Zr3Ni4Bi2Sb2 (space group I-42m) | DFT-PBEsol | average electron effective mass 0.49 m0
Ta2Nb3VC3 (space group #156), neutral vanadium-site vacancy, supercell size: 36 atoms | DFT-PBEsol | density of states within about 0.4 eV of the Fermi energy 0.523 states/eV per atom
TbScGe, (001) thin film, about 8 Å thick, with erbium in place of the outermost terbium | DFT-PBEsol | mean distance to the closest neighbouring atom 2.926 Å | thickness t measured between outermost atomic centres 5.264 Å | substituent–host NN distance in the slab 3.034 Å
NbCrS5 (space group #11), isolated sheet, 2L | HISS | total magnetic moment per atom 0.43 μ_B/atom